Zn$_2$SnGeP$_4$ in I-4, Cu dopant on a Zn site (Cu$_{Zn}$) (site 2 of 2), x_Cu = 25% by HSE06 => computed widest gap near the Fermi level 1.563 eV, computed gap between filled and empty levels 0.000 eV
Cu$_3$BiSe$_4$ in Pmn2$_1$, Cd dopant on a Cu site (Cd$_{Cu}$) (site 1 of 2), 1 out of 12 by LDA (remark: doubtful: it includes the strain energy of another functional's geometry) => substitution energy -0.8 eV
SrNi$_{10}$Au$_2$B$_6$ in P1, small pair separation by PBEsol => density of states within about 0.4 eV of the Fermi level 0.457 states/eV per atom, interaction energy of the pair (negative for attraction) -0.030 eV
(110)-oriented IrRhZnSn surface in F-43m, film thickness 11.0 Å by r²SCAN => mean distance to the nearest neighbour 2.635 Å, distance between the film's outermost nuclei 9.230 Å, shortest distance between two atoms 2.552 Å
(100)-oriented TiAl$_6$ surface in C2/m, film thickness 14.2 Å by r²SCAN => mean distance to the nearest neighbour 2.732 Å, distance between the film's outermost nuclei 13.05 Å, shortest distance between two atoms 2.716 Å
CsBH$_4$ in F-43m by rev-vdW-DF2 => volume 16 Å³ per atom
VMo3 in Immm, (010) surface, 6.5 Å film by r²SCAN+SOC => surface energy 3.2 J/m²
B2 NiAl in Pm-3m, In substituting for Ni, 1 in 16 by BEEF-vdW (remark: doubtful) => substitution energy 3.2 eV